Simulation summary

## Bi4S3Se3, 2D slab
HSE06@PBE results
electron affinity χ: 4.33 eV

## BiSb3Se6, 2D slab
HSE06@PBE results
electron affinity χ: 4.68 eV

## SnGeO4, sheet, -1.6% uniaxial strain along a shortest lattice vector
HSE06 results
electron affinity χ: 4.99 eV

## SnTe2, 2D slab
r2SCAN results
electron affinity χ: 5.37 eV

## Sn3SSe5, 2D slab, biaxial strain ε∥ = +1%
r2SCAN results
remark: doubtful
electron affinity χ: 5.24 eV

## ZrPtS2Se2, sheet
optB88-vdW results
remark: doubtful
electron affinity χ: 5.14 eV

## Bi3SbTe6, 2D slab, biaxial strain ε∥ = +3%
HSE06 results
electron affinity χ: 4.70 eV

## Sn3GeSSe7, 2D slab, biaxial strain ε∥ = +2%
PBE+D3(BJ) results
remark: doubtful
electron affinity χ: 5.65 eV

## BiSbSeTe2, 2D slab, biaxial strain ε∥ = +1.5%
PBEsol results
remark: doubtful
electron affinity χ: 4.48 eV

## Sb2SeTe2, sheet, +1.5% uniaxial strain along a shortest lattice vector
r²SCAN+D3(BJ) results
remark: doubtful
electron affinity χ: 4.25 eV

## MoS2, sheet
PBE results
electron affinity χ: 4.20 eV

## GeSb2Se2Te2, 2D slab, -0.75% uniaxial strain along the shortest lattice vector
LDA results
remark: doubtful
electron affinity χ: 5.76 eV